| Formula | Space group | System | Theory | Result |
|---|---|---|---|---|
| SnIn | P6$_3$/mmc | (11$\bar{2}$0) plane strained biaxially by -0.5% | DFT-PBEsol | lowest ω$_{opt}$(Γ) (< 0 if imaginary) 76.75 cm⁻¹ |
| AlMoWNi | F$\bar{4}$3m | - | EAM (force field) | volume 15 Å^3/atom |